1. α-Al2O3 (R-3c), C on Al's site next to Zn on Al's site, charge +2, spin 1, about C1 symmetry, nucleus: O with 3 Al at 1.86 to 2.06 Å, 2.73 Å from the atom with the most spin: PBEsol on HSE06 geometries ¹⁷O isotropic hyperfine coupling constant -11.7 MHz, ¹⁷O dipolar hyperfine coupling T (A∥ = a_iso + 2T) -42.6 MHz, electric quadrupole interaction constant eQV_zz/h of O-17 -7.83 MHz, atomic spin population (Voronoi partitioning) 0.556 electrons
2. monoclinic HfO2 (P21/c), Sn on Hf's site next to W on Hf's site, charge -1, spin 1/2, about C1 symmetry, nucleus: O with 3 Hf at 2.09 to 2.20 Å and 1 Sn at 2.39 Å, 4.11 Å from the atom with the most spin: r2SCAN on HSE06 geometries (remark: this charge is never the stable one; may be spin-contaminated; in a test radical the isotropic part was over 25% off the all-electron value) ¹⁷O isotropic hyperfine coupling constant 52.1 MHz, ¹⁷O dipolar hyperfine coupling T (A∥ = a_iso + 2T) 4.83 MHz